First-principles data

compound  symmetry  method  result
Sc4InGaC2  P-6m2  r2SCAN meta-GGA  formation energy from the elements -0.70 eV/atom
MgGeAs2  I-42d  GW (G0W0@HSE06)  calculated electronic band gap 1.89 eV